Simulation summary

- InAlAs2 [P-3m1], (10-10) surface, 10.0 Å film: PBEsol+D3(BJ) calculated energy gap 0.0 eV
- zinc-blende GaN [F-43m]: PBEsol calculated energy gap 1.7 eV [observed: band gap 3.28 eV (zinc blende, direct)]